{"formula": "the aqueous cleavage of the Sc-O bond of Sc(OH)2(H2O)-OSc(OH)2(H2O) (a cluster model of Sc2O3) by HF", "case": "3 further explicit waters, etchant at 1 mol/L, an alternative to the lowest path found, a path on which the metal first binds the new group", "xc": "PBE0-D3(BJ)/SMD//B3LYP-D4", "remark": "this method missed its lab check; the metal has fewer neighbors than in many solids, so may react far more easily than its film; the metal may hold too few waters; ωB97M-V's barriers on metals are below measured ones; forms with a further bridge, which can be much lower, were left out", "Gibbs energy barrier at 25 °C (largest rise from the reactants or any minimum reached first) [kJ/mol]": 46.7}
{"formula": "w-GaN:Sc with Sc at 8.33% of cation sites", "case": "(0001) film, equibiaxial strain +2%, one SQS realization (Ga₄₄Sc₄N₄₈), single polarization domain", "xc": "r2SCAN+rVV10", "remark": "not checked against measurements", "elastic constant C11 [GPa]": 309, "elastic constant C12 [GPa]": 112, "elastic constant C13 [GPa]": 99, "elastic constant C33 [GPa]": 312, "elastic constant C44 [GPa]": 95}
{"formula": "substitutional Sn at a top-layer Si site of the Si-terminated CoSi₂(111) surface", "xc": "BEEF-vdW on rescaled rev-vdW-DF2 geometries", "remark": "the same calculation in rev-vdW-DF2 missed its lab check on pure metals; the thin clean slab is slightly more stable with its upper planes slid", "substitution energy (Sn taken from solid α-Sn, Si returned to solid Si) [eV]": -0.10, "segregation energy (from the like site 6.1 Å deep, negative if this site is favored) [eV]": -1.90}
{"formula": "clean Ru(0001) surface", "case": "band of the rock of CH3 bonded to N (mixed with the antisymmetric deformation of CH3 bonded to N; the highest in wavenumber of 4 such; 4 modes per cell) at the reacting site after the step Hf(NMe2)4 → Hf(NMe2)3* + NMe2*, A_cell = 1.0 nm²", "xc": "r2SCAN+rVV10", "remark": "the product may have lower forms", "share of the named motion in the band [%]": 69}
{"formula": "diamond cubic Si", "sg": "Fd-3m", "case": "Al on Si's site next to interstitial C, in its lowest form at each charge", "xc": "HSE06 hybrid DFT", "relaxation volume (charge -1, Fermi level at the valence band top) [Å³]": 11.8, "relaxation volume (charge -1, Fermi level at the conduction band bottom) [Å³]": 14.7, "slope of the formation energy with tensile biaxial strain in the (001) plane (charge -1, Fermi level at the valence band top, minimum over orientations) [meV/%]": -178, "slope of the formation energy with tensile biaxial strain in the (001) plane (charge -1, Fermi level at the valence band top, maximum over orientations) [meV/%]": 83, "slope of the formation energy with tensile strain under uniaxial stress along [110] (charge -1, Fermi level at the valence band top, minimum over orientations) [meV/%]": -124, "slope of the formation energy with tensile strain under uniaxial stress along [110] (charge -1, Fermi level at the valence band top, maximum over orientations) [meV/%]": 96}
{"formula": "aqueous cleavage of the Si-O bond of Si(OSiH3)(OH)2-OSiH3 (a cluster model of SiO2) by water (helped by acetic acid)", "case": "extra explicit waters: 3, etchant: 1 M, mechanism: associative", "xc": "ωB97M-V/C-PCM//B3LYP-D4", "remark": "this method missed its lab check", "Gibbs energy of the reactant complex relative to the separated reactants (25 °C) [kJ/mol]": 18.5, "Gibbs energy of the first transition state relative to the separated reactants (Si-O forms, 25 °C) [kJ/mol]": 63.6, "Gibbs energy of the first intermediate relative to the separated reactants (adduct, 25 °C) [kJ/mol]": 53.2, "Gibbs energy of the second intermediate relative to the separated reactants (adduct, 25 °C) [kJ/mol]": 87.2, "Gibbs energy of the third intermediate relative to the separated reactants (adduct, 25 °C) [kJ/mol]": 76.5, "Gibbs energy of the product complex relative to the separated reactants (25 °C) [kJ/mol]": 35.4}
{"formula": "isolated neutral Ne–Ca diatomic system", "case": "lowest-lying state found, measured from the free-atom dissociation limit", "xc": "scalar-relativistic PBE0", "remark": "not checked against measurements", "interaction energy (0.9 Å apart) [eV]": 70.89, "interaction energy (1 Å apart) [eV]": 48.97, "interaction energy (1.1 Å apart) [eV]": 34.03, "interaction energy (1.2 Å apart) [eV]": 23.27, "interaction energy (1.3 Å apart) [eV]": 15.61, "interaction energy (1.4 Å apart) [eV]": 10.33}
{"formula": "reaction SiF* + H* → HF* + Si* on Si-terminated hexagonal MoSi2(10-11)", "xc": "optB88-vdW//rev-vdW-DF2", "remark": "the same calculation in rev-vdW-DF2 missed its lab check", "activation barrier from the separately adsorbed reactants [eV]": 2.00}